Computed values

formula, symmetry, functional, remark, energy of mixing from BaSrTi2O6 and BaCaTi2O6 in the P4/mmm structure [meV/atom]
Ba2SrCaTi4O12, I4/mmm, MACE-MPA-0 (machine-learned potential), doubtful: the cell and its end members may not have kept one structure, -0.076